{"compound": "triclinic KCuPd2F8", "space_group": "P-1", "method": "r2SCAN", "calculated least direct gap [eV]": 0.38}
{"compound": "rhombohedral Na2PbSnF6", "space_group": "R3", "method": "HSE06", "calculated least direct gap [eV]": 4.90, "calculated band gap with spin-orbit coupling [eV]": 4.60, "calculated least direct gap with spin-orbit coupling [eV]": 4.60}